| Formula | Space group | Method | Volume-normalised absorption cross-section of a small spherical particle in water over 400–700 nm [μm²/μm³] | Volume-normalised absorption cross-section of a small spherical particle in water over 700–1350 nm [μm²/μm³] |
|---|---|---|---|---|
| Sn6Ir4Hf | #121 | r²SCAN | 9.3 | 6.4 |
| CoLa2Sr | #166 | r²SCAN | 21 | 6.2 |
| Ni12Tm2P7 | #174 | r²SCAN | 18 | 6.3 |
| HfZn11Al | C2/m | r²SCAN | 7.0 | 3.3 |
| TaMo2B4 | Immm | r²SCAN | 16 | 3.1 |
| BaCu2As4 | Fddd | r²SCAN | 13 | 4.7 |
| GaIn2 | #140 | r²SCAN | 3.9 | 1.1 |
| Zr2TiAgN | P4/mmm | r²SCAN | 16 | 5.1 |
| AuRhLa3O | #11 | r²SCAN | 20 | 8.0 |
| Ga4PtIr3 | #123 | r²SCAN | 18 | 6.2 |
| Rh2ZrLa | #123 | r²SCAN | 16 | 5.1 |
| NiFe3 | #223 | r²SCAN | 13 | 4.5 |